DFT results

CuMnSnSe4 in Imma / r²SCAN / Cu local moment -0.09 Bohr magnetons / Mn local moment 4.00 Bohr magnetons
trigonal NiRaIO6 in P312 / r²SCAN / Ni local moment 0.87 Bohr magnetons
cubic Pu3CaTl4O12 in Im-3m / r²SCAN / Pu local moment 1.98 Bohr magnetons
tetragonal ScGdSi in I4/mmm / r²SCAN / Gd local moment 7.32 Bohr magnetons / Sc local moment 0.19 Bohr magnetons / Si local moment -0.11 Bohr magnetons
cubic Mn6Mg4CsO15 in Im-3m / r2SCAN+U / Mn local moment 3.09 Bohr magnetons
monoclinic Nb2FeCa2O8 in C2/c / r2SCAN+U / Fe local moment 3.43 Bohr magnetons
tetragonal Ni6FeTi in P4/mmm / r²SCAN / Ti local moment -0.15 Bohr magnetons / Fe local moment 3.30 Bohr magnetons
LaNi4Ag in F-43m / r²SCAN / La local moment -0.07 Bohr magnetons / Ni local moment 0.44 Bohr magnetons